First-principles data

LDA run on Sc2CO in P-6m2 finished: formation energy = -1.97 eV per atom
r2SCAN run on Li4Cr2O5 in Fddd finished: largest spin moment on one atom = 2.750 μB
MACE-MPA-0 (machine-learned potential) run on PbCdSeTe in R3m finished: bulk modulus = 38 GPa
GFN1-xTB (tight binding) run on B2NAs in P-6m2 (remark: doubtful: it relaxed to a cell whose proportions differ from the given one's by over 8%) finished: volume = 12.3 Å³ per atom
GLLB-SC run on GeSi2 in I-4m2, uniaxially strained by +1% along [001] finished: hole mass (harmonic mean over directions) = 0.181 m_e
r2SCAN run on ordered Na0.8Li0.2Br in I4/mmm, uniaxially strained by -0.5% along [001] finished: volume = 25.2 Å³ per atom
PET-MAD-S 1.6+D3(BJ) (machine-learned potential) run on In4P3As in Pm finished: elastic Debye temperature = 268.7 K
PBE run on Fe3Co2Ni in Cmmm finished: longest distance from Co to its first shell of neighbours = 3.005 Å
r2SCAN run on Ge3SiO8 in C2/m, -0.8% uniaxial strain along [001] finished: lattice constant a = 8.728 Å, lattice constant b = 5.664 Å, lattice constant c = 4.327 Å, density = 5.805 g/cm³, mean distance to the nearest neighbour = 1.822 Å, shortest distance from Ge to its first shell of neighbours = 1.853 Å
PBEsol run on calcite-type nickelous carbonate, (0001)-plane biaxial strain: +1% finished: magnetic moment = 0.00 μB per atom
r2SCAN+rVV10 run on H2NiO2 in P-3m1, under an applied pressure of 0.5 GPa finished: lattice constant a = 3.110 Å, lattice constant c = 4.408 Å, density = 4.170 g/cm³, mean distance to the nearest neighbour = 1.186 Å, shortest distance from Ni to its first shell of neighbours = 2.059 Å, longest distance from Ni to its first shell of neighbours = 2.059 Å; vs lab value: H2NiO2 (hexagonal, P-3m1) at ambient pressure: a = 3.12 Å; H2NiO2 (theophrastite, P-3m1) at ambient pressure: density = 3.95 g/cm³ (calculated from X-ray cell)
PBEsol run on Sn4C3Ge in P-4m2 finished: density = 6.518 g/cm³, mean distance to the nearest neighbour = 2.259 Å, lattice constant a = 3.713 Å, lattice constant c = 10.78 Å, mean distance from the Sn site to its first shell of neighbours = 2.217 Å
PBEsol run on In2GaAl3N6 in Cm, (001)-plane biaxial strain: +1.5% finished: volume = 12.3 Å³ per atom
r2SCAN run on Lu4CoSn8 in Pmm2 finished: longest distance from Sn to its first shell of neighbours = 3.721 Å
PBE+U run on NbV2O6 in P-3m1, in the NbZr2O6 lattice finished: magnetic moment = 0.34 μB per atom
LDA run on CaLaSn2O6 in R32 finished: volume = 13.4 Å³ per atom
PET-OMat-S (machine-learned potential) run on MnFe4Pt2Ni3 in Pm finished: volume = 12.6 Å³ per atom
PBEsol run on Pb3ZrTi2O9 in Cm, +1% biaxial strain in the (001) plane finished: volume = 13.3 Å³ per atom
PBEsol run on Au2In in I4/mmm finished: bulk modulus = 115 GPa
MACE-MPA-0 (machine-learned potential) run on ScTlSeTe in R3m (remark: without LO-TO splitting) finished: highest zone-center phonon = 219 cm⁻¹
LDA+SOC run on SrZrSi2 in Amm2 finished: density of states at the Fermi level = 0.528 states/eV per atom, mean Fermi velocity = 3.914 10⁵ m/s
PBE run on SrMgSeTe in R3m, on the lattice of BaMgSeTe finished: mean distance to the nearest neighbour = 3.071 Å, mean distance from the Sr site to its 6 nearest neighbours = 3.303 Å
PET-OMat-S (machine-learned potential) run on TiNb3Mo2C3 in P3m1 finished: volume = 13.5 Å³ per atom
PBEsol run on MgZr3 in Pm-3m finished: density of states within about 0.2 eV of the Fermi level = 1.043 states/eV per atom, mean Fermi velocity = 2.618 10⁵ m/s, shear modulus (Hill average) = 43.87 GPa, Young's modulus (Hill average) = 112.3 GPa, elastic constant C11 = 126.3 GPa, elastic constant C12 = 64.86 GPa